SevenNet-0 (machine-learned potential) predicts that Fe5Ge2 [Ibam] (-1% (001) biaxial strain) has a strain energy of 1.122 meV per atom and a mean in-plane normal stress in the tension-positive convention of -1.407 GPa.